- gas-phase reaction Zr(NiPr2)(OMe)3 → Zr(NHiPr)(OMe)3 + propene: ωB97M-V//PBE0-D3(BJ) (remark: not checked against measurements) reaction Gibbs free energy at 298 K and 1 bar 12 kJ mol⁻¹, reaction Gibbs free energy at 500 K and 1 bar -28 kJ mol⁻¹